Calculated properties

- monoclinic Cs₄K₂Ni₂O₇ [C2/m]: r2SCAN+rVV10 formation energy -1.31 eV/atom
- perovskite YVO₃ [Pnma]: r2SCAN+U formation energy -3.29 eV/atom